We ran r²SCAN on Ba2Zn4Ga3Ge (space group P-4m2) and found that its unscreened Drude ħω_p is 4.60 eV, its lowest principal unscreened plasma frequency is 3.28 eV, its lowest volume plasmon energy Ep is 11.51 eV, its localised surface plasmon Q factor (−ε1/ε2) for 633 nm light is 0.07, its fraction of incident sunlight absorbed by an opaque specimen is 39 % and its visible light transmission (VLT) through a 10 nm film is 27 %.

We ran r²SCAN on ZrMgSr2S5 (space group Cmc21, orthorhombic) and found that its zz component of the Mg electric-field-gradient tensor in its principal axis system is 2.36 ×10²¹ V/m², its EFG asymmetry (Mg) is 0.65, its abs(CQ) for Mg is 11.4 MHz, its highest NQR transition frequency for Mg is 3.19 MHz, its zz component of the Zr electric-field-gradient tensor in its principal axis system is -6.05 ×10²¹ V/m² and its EFG asymmetry (Zr) is 0.59.

We ran HSE06 on OsBaO4I (space group C2/m, monoclinic) and found that its computed E_gap is 1.7 eV.

We ran r²SCAN on VNb2Se4 (space group C2/m, monoclinic) and found that its magnetic moment is 0.0 μ_B/atom.